Calculated properties

compound; symmetry; case; theory; remark; result
La2Pt3AuSb4; P-4m2; 197Au Mössbauer spectrum; DFT-r2SCAN; -; "quadrupolar splitting for Au -1.33 mm/s; V_zz(Au) -12.6 ×10²¹ V/m²; electric field gradient asymmetry η at the gold nucleus 0.00"
Fe6NiIr; P4/mmm; -; DFT-r2SCAN; -; "unsigned quadrupole coupling constant (QCC) of Ir 50.9 MHz; maximum iridium nuclear quadrupole resonance (NQR) frequency 25.5 MHz"
lanthanum iron gold nitride La2FeAuN; P4/mmm, no. 123; -; DFT-r2SCAN; -; "V_zz(Au) 10.0 ×10²¹ V/m²; electric field gradient asymmetry η at the gold nucleus 0.12; unsigned quadrupole coupling constant (QCC) of Au 132 MHz; maximum gold nuclear quadrupole resonance (NQR) frequency 66.4 MHz"
C; Fd-3m, no. 227; point defect Sn_{C}, in the growth regime where the defect forms most readily; r2SCAN with HSE06 band edges; -; defect formation energy at mid-gap 13.80 eV
Fd-3m Bi2Ir2O7 (100) on top of Ia-3 In2O3 (100); -; -; r2SCAN+rVV10; -; dipole-induced potential shift at the interface -0.70 eV
Sm5Ir2O12; C2/m; -; r2SCAN shifted to the HSE06 gap; -; "refractive index n (λ → ∞) 2.54; ε_∞ 6.60; RI at 589 nm 1.58; birefringence in the long-wavelength limit 0.937; Δn at 589 nm 1.885; energy at which direct absorption first reaches 1 per micrometre 0.95 eV"
PbMn3(PO4)3; Imma; -; r2SCAN+U shifted to the HSE06 gap; -; direct absorption coefficient at 589 nm 14 per μm
TlCr2OsO8; Cmmm; 189Os Mössbauer spectrum; DFT-r2SCAN; -; "Os Mössbauer quadrupole coupling constant e²qQ 16.48 mm/s; V_zz(Os) 23.1 ×10²¹ V/m²; electric field gradient asymmetry η at the osmium nucleus 0.32"
Ni2FeTe2; P21/m; -; r2SCAN + SOC; -; "iron orbital moment m_orb for the [1 0 −0.05] spin direction 0.069 μ_B; iron orbital moment m_orb for the [0.07 0 1] spin direction 0.066 μ_B"
rubidium copper fluoride Rb3CuF7; P4/mbm, no. 127; -; DFT-r2SCAN; -; spin polarisation at the Fermi level -28 %
Rb2CuFeCl6; Fm-3m; -; r2SCAN + SOC; -; "orbital magnetic moment of iron with spins along c 0.039 μ_B; Fe orbital magnetic moment (spin quantization axis along a) 0.040 μ_B"
ZrV2; P63/mmc; -; DFT-r2SCAN; -; "Curie transition temperature 220 K; magnon stiffness constant D 577 meV Å²; exchange stiffness coefficient 4.6 pJ/m"
PtGa2Al6; Immm; -; DFT-r2SCAN; -; "V_zz(Pt) -3.69 ×10²¹ V/m²; electric field gradient asymmetry η at the platinum nucleus 0.35"
Ba6AgN3; P-1; -; r2SCAN+rVV10; -; "plasma energy 0.79 eV; rms electron group velocity at E_F 1.74 ×10⁵ m/s; ρ·λ 149 ×10⁻¹⁶ Ω m²; ħω_p,min 0.44 eV; Drude plasma energy (maximum over directions) 1.07 eV; product of resistivity and electron mean free path along the most favourable axis 82.6 ×10⁻¹⁶ Ω m²"
Ca2MgSbAs; Cmc21, no. 36; -; r2SCAN+rVV10 and r2SCAN; -; h⁺ polaron eff. mass 1.4 mₑ
Sr2Ir2In intermetallic; C2/c, no. 15; 193Ir Mössbauer parameters; DFT-r2SCAN; -; "quadrupolar splitting for Ir -1.91 mm/s; V_zz(Ir) -11.8 ×10²¹ V/m²; electric field gradient asymmetry η at the iridium nucleus 0.55"
Sc3Au2Ga3 intermetallic; Cmcm, no. 63; 197Au Mössbauer parameters; DFT-r2SCAN; -; "quadrupolar splitting for Au 2.17 mm/s; V_zz(Au) 20.4 ×10²¹ V/m²; electric field gradient asymmetry η at the gold nucleus 0.06"
LaPt4B; P6/mmm; -; DFT-r2SCAN; -; "V_zz(B) -0.32 ×10²¹ V/m²; unsigned quadrupole coupling constant (QCC) of B 0.312 MHz; maximum boron nuclear quadrupole resonance (NQR) frequency 0.156 MHz"
cerium gold germanide CeAuGe; P63mc, no. 186; 197Au Mössbauer parameters; DFT-r2SCAN; -; "quadrupolar splitting for Au 4.25 mm/s; V_zz(Au) 40.1 ×10²¹ V/m²; electric field gradient asymmetry η at the gold nucleus 0.00"
manganese iron phosphide MnFeP2; P21/m, no. 11; -; r2SCAN + SOC; -; "Mn orbital magnetic moment (spin quantization axis along b) 0.020 μ_B; Fe orbital magnetic moment (spin quantization axis along b) 0.021 μ_B; manganese orbital moment m_orb for the [−0.73 0 1] spin direction 0.024 μ_B; iron orbital moment m_orb for the [−0.73 0 1] spin direction 0.023 μ_B"
Ag4AuO4; I4/m; -; DFT-r2SCAN; -; "V_zz(Ag) -6.41 ×10²¹ V/m²; V_zz(Au) 14.9 ×10²¹ V/m²; electric field gradient asymmetry η at the gold nucleus 0.00; unsigned quadrupole coupling constant (QCC) of Au 198 MHz; maximum gold nuclear quadrupole resonance (NQR) frequency 98.8 MHz"
Tl2BiNpS4; P2/m; -; r2SCAN+rVV10; -; "V_zz(Bi) 7.18 ×10²¹ V/m²; electric field gradient asymmetry η at the bismuth nucleus 0.77; unsigned quadrupole coupling constant (QCC) of Bi 73.2 MHz; maximum bismuth nuclear quadrupole resonance (NQR) frequency 11.6 MHz"
amorphous W72B28; -; -; DFT-r2SCAN; a learned potential made the glass; E 239.092 GPa
Ti2NbMn3 intermetallic; P4/mmm, no. 123; -; DFT-r2SCAN; -; distance to the convex hull 30 meV/atom
FeIr4Ga3 intermetallic; P4/mmm, no. 123; -; r2SCAN + SOC; -; "orbital magnetic moment of iron with spins along c -0.004 μ_B; orbital magnetic moment of iridium with spins along c 0.039 μ_B; orbital moment μ_L of Fe with magnetisation parallel to [110] 0.067 μ_B; orbital moment μ_L of Ir with magnetisation parallel to [110] 0.028 μ_B"
lead zirconium titanium oxide Pb2ZrTiO6; I4mm, no. 107; -; GW (G0W0 from r2SCAN); -; theoretical energy band gap 3.74 eV
magnesium tungsten oxide Mg3WO6; R-3, no. 148; point defect W_{Mg}; r2SCAN with HSE06 band edges; further charges may be stable; number of unpaired electrons in the 0 charge state 2
lanthanum gold oxide LaAuO3; P21/m, no. 11; -; DFT-r2SCAN; -; "root-mean-square displacement of La along one axis at 298 K 0.075 Å; root-mean-square displacement of Au along one axis at 298 K 0.072 Å; root-mean-square displacement of O along one axis at 298 K 0.089 Å"
barium silver gold arsenide Ba2AgAuAs2; P-6m2, no. 187; -; r2SCAN+rVV10; -; "V_zz(Au) 46.9 ×10²¹ V/m²; electric field gradient asymmetry η at the gold nucleus 0.00; unsigned quadrupole coupling constant (QCC) of Au 621 MHz; maximum gold nuclear quadrupole resonance (NQR) frequency 310 MHz"
manganese iridium oxide MnIrO4; I41md, no. 109; -; r2SCAN+U; -; "unsigned quadrupole coupling constant (QCC) of Ir 268 MHz; maximum iridium nuclear quadrupole resonance (NQR) frequency 139 MHz"
strontium mercury chloride SrHgCl6; P-1, no. 2; -; r2SCAN+rVV10; -; "V_zz(Hg) -47.1 ×10²¹ V/m²; electric field gradient asymmetry η at the mercury nucleus 0.37"
HfNi9Zn2 intermetallic; P4/mmm, no. 123; -; r2SCAN + SOC; -; "magnetocrystalline anisotropy energy per unit volume 0.14 MJ/m³; magneto-crystalline anisotropy energy E_MCA 0.015 meV per magnetic atom; anisotropy field 1.5 T; magnetic hardness parameter κ 1.77; theoretical maximum energy product 11 kJ/m³"